First-principles data

PET-OMat-S (machine-learned potential) predicts that Li substituting for Zn (site 2 of 2) in MgZnO2 (space group P3m1) (1 in 8) has a substitution energy of 0.5 eV.

PET-OMat-S (machine-learned potential) predicts that Sb substituting for Ge (site 1 of 2) in SnGe2Si3N8 (space group Pm) (1 in 4) has a substitution energy of 2.9 eV.

MACE-MPA-0 (machine-learned potential) predicts that the point defect Cl_S in cubic Mg4Se3S (space group Pm-3m) (site fraction 1/4) has a substitution energy of -0.1 eV.

PET-OMat-S (machine-learned potential) predicts that the point defect Na_Mg in orthorhombic SrMgF4 (strontium magnesium tetrafluoride) (space group Cmc21) (site fraction 1/4) has a substitution energy of 5.7 eV.